Calculated properties

Fe4RhGa2 (R-3m); r²SCAN; formation energy -0.23 eV/atom
Bi12FeTa3O28 (P1); r²SCAN; formation energy -1.73 eV/atom
La8P4Se3 (C2/m); r²SCAN+rVV10; formation energy -1.91 eV/atom
Tl2CuNbS4 (C2/c); r²SCAN; formation energy -0.78 eV/atom